Calculated properties

Q: What does r2SCAN+rVV10 give for Ba3La2Sb2Se3 [R3m]?
A: The theoretical minimum direct band gap is 0.63 eV.

Q: What does HSE06 hybrid DFT give for Rb3K5S4 [P-43m]?
A: The theoretical minimum direct band gap is 3.09 eV.

Task: estimate the HSE06 hybrid DFT result for KLaHg2O4 [C2/m].
Answer: theoretical minimum direct band gap 4.10 eV

Task: estimate the HSE06 hybrid DFT result for Tm(OH)3 [P1] (remark: 4f levels left out).
Answer: theoretical minimum direct band gap 6.70 eV

Task: estimate the HSE06 hybrid DFT result for HfTeS [P3m1].
Answer: theoretical minimum direct band gap 1.19 eV

Task: estimate the HSEsol result for RbLaSe2 [R-3m].
Answer: theoretical minimum direct band gap 3.30 eV, density 4.79 g/cm³ and ΔE vs. competing phases -130 meV per atom

Task: estimate the HSE06 hybrid DFT result for Na4Ti5O12 [P-3].
Answer: theoretical minimum direct band gap 4.25 eV

Q: What does DFT (PBE) give for Cs3NaSe [Pm-3m]?
A: The theoretical minimum direct band gap is 0.62 eV.

Q: What does HSE06 hybrid DFT give for KTaI3Cl3 [R3m]?
A: The theoretical minimum direct band gap is 1.95 eV.

Task: estimate the HSE06 hybrid DFT result for CsLiCdS2 [I-4m2].
Answer: theoretical minimum direct band gap 3.19 eV

Task: estimate the HSE06 hybrid DFT result for Mg3As2Cl12 [P3].
Answer: theoretical minimum direct band gap 5.10 eV

Task: estimate the PBE0 result for BaSO3 [P21/m].
Answer: theoretical minimum direct band gap 6.65 eV, density 4.38 g/cm³ and ΔE vs. competing phases 92 meV per atom
Measurements on it find a density of 4.44 g/cm³.

Q: What does HSE06+D3 give for TlOCl [Pmmn]?
A: The theoretical minimum direct band gap is 2.35 eV and the density is 6.99 g/cm³.

Task: estimate the HSE06 hybrid DFT result for LBO (LiB3O5) [Pna21].
Answer: theoretical minimum direct band gap 8.32 eV, density 2.47 g/cm³ and ΔE vs. competing phases 2 meV per atom
When it is measured, the optical gap is 8.0 eV (single crystal, absorption edge at 155 nm) and the density is 2.474 g/cm³ (single crystal).

Task: estimate the DFT (PBE) result for KYbCl3 [Pnma].
Answer: theoretical minimum direct band gap 0.61 eV

Q: What does r2SCAN+U give for BaPbFe4O8 [P312]?
A: The theoretical minimum direct band gap is 3.29 eV.